Computed values

CrMgO₁₂P₃Ti [R3c, rhombohedral] | r2SCAN+U | average net Bader charge per Mg atom: 1.80 e | average net Bader charge per Cr atom: 2.01 e | average net Bader charge per Ti atom: 2.48 e | average net Bader charge per P atom: 3.91 e | average net Bader charge per O atom: -1.50 e
BaO₈SbV₂ [P3̄, trigonal] | r2SCAN+U | average net Bader charge per Ba atom: 1.69 e | average net Bader charge per V atom: 2.23 e | average net Bader charge per Sb atom: 2.89 e | average net Bader charge per O atom: -1.13 e
Ti-Co-Ga compound TiCoGa [R3m, rhombohedral] | r2SCAN | average net Bader charge per Ti atom: 1.35 e | average net Bader charge per Co atom: -1.02 e | average net Bader charge per Ga atom: -0.32 e
PbGdAgSe3 [P21/m] | r2SCAN+rVV10 | average net Bader charge per Ag atom: 0.17 e | average net Bader charge per Pb atom: 1.04 e | average net Bader charge per Gd atom: 1.83 e | average net Bader charge per Se atom: -1.01 e
Sr3Al2TiO8 [P-3m1] | r2SCAN | average net Bader charge per Sr atom: 1.62 e | average net Bader charge per Al atom: 2.54 e | average net Bader charge per Ti atom: 2.37 e | average net Bader charge per O atom: -1.54 e
Cu-Zn compound Cu₁₁Zn [P2/m, monoclinic] | r2SCAN | average net Bader charge per Cu atom: -0.02 e | average net Bader charge per Zn atom: 0.24 e
Ba6Pd2Ge [Fmmm] | r2SCAN+rVV10 | average net Bader charge per Ba atom: 0.82 e | average net Bader charge per Pd atom: -1.56 e | average net Bader charge per Ge atom: -1.79 e
CsLi₆IrO₆ (cesium lithium iridium oxide) [R3̄m, rhombohedral] | r2SCAN | average net Bader charge per Cs atom: 0.75 e | average net Bader charge per Li atom: 0.88 e | average net Bader charge per Ir atom: 1.98 e | average net Bader charge per O atom: -1.34 e
Y-Ag-Al compound YAg₅Al₂ [Immm, orthorhombic] | r2SCAN | average net Bader charge per Y atom: 1.67 e | average net Bader charge per Ag atom: -0.72 e | average net Bader charge per Al atom: 0.96 e
Sb2OSe2 [C2/m] | r2SCAN+rVV10 | average net Bader charge per Sb atom: 1.35 e | average net Bader charge per O atom: -1.29 e | average net Bader charge per Se atom: -0.71 e
Ir₃Se₈ (iridium selenide) [R3̄, rhombohedral] | r2SCAN | average net Bader charge per Ir atom: 0.21 e | average net Bader charge per Se atom: -0.08 e
KNiTc₂O₈ (potassium nickel technetium oxide) [C2/m, monoclinic] | r2SCAN+U | average net Bader charge per K atom: 0.90 e | average net Bader charge per Ni atom: 1.41 e | average net Bader charge per Tc atom: 2.50 e | average net Bader charge per O atom: -0.92 e
Ag₃Br₆Cl₂Mn [C2/m, monoclinic] | r2SCAN+U+rVV10 | average net Bader charge per Ag atom: 0.72 e | average net Bader charge per Mn atom: 1.36 e | average net Bader charge per Br atom: -0.41 e | average net Bader charge per Cl atom: -0.51 e
TlYSn2Cl8 [P-1] | r2SCAN+rVV10 | average net Bader charge per Tl atom: 0.78 e | average net Bader charge per Y atom: 2.19 e | average net Bader charge per Sn atom: 1.35 e | average net Bader charge per Cl atom: -0.71 e
C4H9NOS2 [P-1] | r2SCAN+rVV10 | average net Bader charge per C atom: 0.08 e | average net Bader charge per H atom: 0.13 e | average net Bader charge per O atom: -0.82 e | average net Bader charge per N atom: -0.59 e | average net Bader charge per S atom: -0.03 e
Cr-Ni-Al compound Cr₂Ni₉Al [P4/mmm, tetragonal] | r2SCAN | average net Bader charge per Cr atom: 0.85 e | average net Bader charge per Ni atom: -0.42 e | average net Bader charge per Al atom: 2.04 e